Calculated properties

TiGe in Cmcm
functional: HSEsol
near-Fermi-level density of states (DOS, window half-width ≈ 0.4 eV): 0.360 states/eV per atom

AlB3N4 in P-4m2, at 6 GPa
functional: DFT (r2SCAN)
cell volume per atom: 7 Å³ per atom

Sr2Bi2O7 in Imma, +1% biaxial strain in the (010) plane
functional: DFT (r2SCAN)
cell volume per atom: 15 Å³ per atom

ZrNbAl6 in C2/m
functional: SevenNet-l3i5 (machine-learned potential)
cell volume per atom: 17 Å³ per atom

CaHOF in R3m, +1.6% biaxial strain in the (0001) plane, other dimensions held
functional: hybrid DFT (HSE06)
calculated lowest direct band-gap energy E_dir: 6.612 eV
strain energy: 3.013 meV per atom
mean in-plane stress σ∥ (positive = tensile): 2.102 GPa

SrCaAsCl in R3m
functional: DFT (PBEsol)
orientationally averaged effective hole mass (harmonic average): 0.566 m0
modulus of rigidity (Hill average): 17.38 GPa
modulus of elasticity (Hill average): 44.26 GPa
single-crystal elastic constant C11: 65.42 GPa
single-crystal elastic constant C12: 24.20 GPa

NaAg2ScCl6 in R-3, -2% uniaxial strain along [1-100]
functional: hybrid DFT (HSE06)
remark: doubtful: the cell may not be fully relaxed
calculated lowest direct band-gap energy E_dir: 4.760 eV
strain energy: 0.769 meV per atom

MgLaPt2P2 in P-3m1
functional: hybrid DFT (HSE06)
cell volume per atom: 19 Å³ per atom

GeClBr in C2/m, at 2 GPa
functional: r2SCAN+rVV10
lowest ω_opt(Γ) (< 0 if imaginary): 55.04 cm-1

Pb4CdTeSe4 in I4/m
functional: BEEF-vdW
effective mass of electrons: 0.21 m0

Na2MnSnCl6 in R3
functional: PET-OMat-S (machine-learned potential)
lowest ω_opt(Γ) (< 0 if imaginary): 69.58 cm-1

Cs2TeSOF4 in Cm
functional: r2SCAN+D4
remark: doubtful: it includes the strain energy of another functional's geometry
E_f: -2.1 eV atom⁻¹